* rhombohedral Y4Ti3SnO14 in R-3m, No. 166: r2SCAN+U crystal elongation from the Wulff construction 1, flatness of the Wulff construction 1.03, Wulff area ratio A_{hkl}/A_total for the dominant form 42 %, mean surface energy of the equilibrium morphology 1.35 J/m², energy of formation of a 5 nm nanocrystal -3.360 eV atom⁻¹, sphericity of the Wulff shape 0.93
* tetragonal Hf3Te2 in I4/mmm, No. 139: r2SCAN+D4 crystal elongation from the Wulff construction 1, flatness of the Wulff construction 6.11, Wulff area ratio A_{hkl}/A_total for the dominant form 74 %, mean surface energy of the equilibrium morphology 0.39 J/m², energy of formation of a 5 nm nanocrystal -0.575 eV atom⁻¹, sphericity of the Wulff shape 0.57
* monoclinic Nb2Te3 in C2/m, No. 12: r2SCAN+rVV10 crystal elongation from the Wulff construction 1.02, flatness of the Wulff construction 2.75, Wulff area ratio A_{hkl}/A_total for the dominant form 55 %, mean surface energy of the equilibrium morphology 0.46 J/m², energy of formation of a 5 nm nanocrystal -0.426 eV atom⁻¹, sphericity of the Wulff shape 0.76
* monoclinic ZrTi5N6 in C2/m, No. 12: r2SCAN meta-GGA crystal elongation from the Wulff construction 1, flatness of the Wulff construction 1.001, mean surface energy of the equilibrium morphology 1.47 J/m², energy of formation of a 5 nm nanocrystal -1.770 eV atom⁻¹, sphericity of the Wulff shape 0.81
* tetragonal Ag2HgSnTe4 in I-42m, No. 121: r2SCAN+rVV10 (remark: with most of the surface rearranged) crystal elongation from the Wulff construction 1, flatness of the Wulff construction 1.14, Wulff area ratio A_{hkl}/A_total for the dominant form 49 %, mean surface energy of the equilibrium morphology 0.36 J/m², energy of formation of a 5 nm nanocrystal -0.044 eV atom⁻¹, sphericity of the Wulff shape 0.93
* trigonal SrCa2O3 in P-3m1, No. 164: r2SCAN meta-GGA crystal elongation from the Wulff construction 1, flatness of the Wulff construction 1, Wulff area ratio A_{hkl}/A_total for the dominant form 100 %, mean surface energy of the equilibrium morphology 0.69 J/m², energy of formation of a 5 nm nanocrystal -3.017 eV atom⁻¹, sphericity of the Wulff shape 0.81
* monoclinic Y7ScO12 in C2/c, No. 15: r2SCAN meta-GGA crystal elongation from the Wulff construction 1.017, flatness of the Wulff construction 1.02, Wulff area ratio A_{hkl}/A_total for the dominant form 51 %, mean surface energy of the equilibrium morphology 1.06 J/m², energy of formation of a 5 nm nanocrystal -3.722 eV atom⁻¹, sphericity of the Wulff shape 0.85
* monoclinic HgCd5O6 in C2/m, No. 12: r2SCAN meta-GGA crystal elongation from the Wulff construction 1.02, flatness of the Wulff construction 1.04, mean surface energy of the equilibrium morphology 0.68 J/m², energy of formation of a 5 nm nanocrystal -1.001 eV atom⁻¹, sphericity of the Wulff shape 0.82
* cubic Mg3CdTe4 in P-43m, No. 215: r2SCAN+rVV10 crystal elongation from the Wulff construction 1, flatness of the Wulff construction 1, Wulff area ratio A_{hkl}/A_total for the dominant form 95 %, mean surface energy of the equilibrium morphology 0.45 J/m², energy of formation of a 5 nm nanocrystal -0.775 eV atom⁻¹, sphericity of the Wulff shape 0.917
* orthorhombic TaW3BeB3 in Pmm2, No. 25: r2SCAN meta-GGA crystal elongation from the Wulff construction 1.02, flatness of the Wulff construction 1.001, Wulff area ratio A_{hkl}/A_total for the dominant form 51 %, mean surface energy of the equilibrium morphology 3.15 J/m², energy of formation of a 5 nm nanocrystal -0.226 eV atom⁻¹, sphericity of the Wulff shape 0.93
* trigonal Ni3O(OH)4 in P-3m1, No. 164: r2SCAN+U crystal elongation from the Wulff construction 1, flatness of the Wulff construction 4.22, Wulff area ratio A_{hkl}/A_total for the dominant form 68 %, mean surface energy of the equilibrium morphology 0.35 J/m², energy of formation of a 5 nm nanocrystal -1.131 eV atom⁻¹, sphericity of the Wulff shape 0.66
* rhombohedral Bi8Te3 in R-3m, No. 166: r2SCAN+D4 crystal elongation from the Wulff construction 1, flatness of the Wulff construction 2.23, Wulff area ratio A_{hkl}/A_total for the dominant form 49 %, mean surface energy of the equilibrium morphology 0.32 J/m², energy of formation of a 5 nm nanocrystal -0.016 eV atom⁻¹, sphericity of the Wulff shape 0.80
* rhombohedral BaNb2O3(PO4)2 in R-3m, No. 166: r2SCAN meta-GGA (remark: with most of the surface rearranged) crystal elongation from the Wulff construction 1, flatness of the Wulff construction 1.53, Wulff area ratio A_{hkl}/A_total for the dominant form 42 %, mean surface energy of the equilibrium morphology 0.79 J/m², energy of formation of a 5 nm nanocrystal -2.750 eV atom⁻¹, sphericity of the Wulff shape 0.88
* cubic Li2MgPb in Fm-3m, No. 225: r2SCAN+rVV10 crystal elongation from the Wulff construction 1, flatness of the Wulff construction 1, mean surface energy of the equilibrium morphology 0.698 J/m², energy of formation of a 5 nm nanocrystal -0.200 eV atom⁻¹, sphericity of the Wulff shape 0.96
* Ti3Zn2Ga in Cmmm: r2SCAN meta-GGA crystal elongation from the Wulff construction 1.12, flatness of the Wulff construction 1.01, mean surface energy of the equilibrium morphology 1.818 J/m², energy of formation of a 5 nm nanocrystal -0.142 eV atom⁻¹, sphericity of the Wulff shape 0.93
* TiCu3 in Pmmn: r2SCAN meta-GGA crystal elongation from the Wulff construction 1.04, flatness of the Wulff construction 1.05, Wulff area ratio A_{hkl}/A_total for the dominant form 29 %, mean surface energy of the equilibrium morphology 1.974 J/m², energy of formation of a 5 nm nanocrystal 0.097 eV atom⁻¹, sphericity of the Wulff shape 0.95